Calculated properties

With HSE06 on r²SCAN geometries, we obtain for an H atom (nearest O at 0.974 and 2.12 Å; its O has Zn at 2.06 Å (which has 4 O), Zn at 2.08 Å (5 O), In at 2.23 Å (7 O)) at an O vacancy holding two H (charge +1; as one H on metal and a hydroxyl; the missing O was bonded to 1 In and 2 Ga; nearest metals Ga at 2.0 Å, Ga at 2.2 Å, In at 2.3 Å, Zn at 2.9 Å and Zn at 3.0 Å) in amorphous InGaZnO4 (remark: a learned potential made the glass; it may ionize in a larger cell; this form is never the stable one in HSE06) a net s spin on the atom (in its PAW sphere) of -0.002 electrons.